First-principles data

a-In-Zn-O (cation ratio In:Zn = 2:1), O atom (bonded to 2 In and 2 Zn; 2.77 Å from the defect) at interstitial H (charge -1; as H on metal; nearest metals Zn at 1.6 Å, In at 2.1 Å, In at 3.1 Å, In at 3.6 Å and Zn at 3.6 Å) / DFT-r2SCAN (remark: such values missed their lab check; a learned potential made the glass; usually not the lowest form at this charge; the sign means little, as η is near 1) / nuclear quadrupole coupling constant C_Q of ¹⁷O 1.21 MHz / quadrupolar asymmetry parameter ηQ 0.90
InGaZnO4 (amorphous, low density, 5.24 g/cm³), O atom (bonded to 2 Ga and 1 Zn; 3.50 Å from the defect) at an O vacancy holding one H (charge -1; as H on metal; the missing O was bonded to 1 In and 2 Zn; nearest metals Zn at 1.9 Å, In at 2.4 Å, Zn at 2.8 Å, Ga at 3.2 Å and Ga at 3.4 Å) / LAK on r²SCAN geometries (remark: such values missed their lab check; a learned potential made the glass; metals trap two of the electrons, and in HSE06 such forms are almost never as stable as charge +1) / nuclear quadrupole coupling constant C_Q of ¹⁷O 5.47 MHz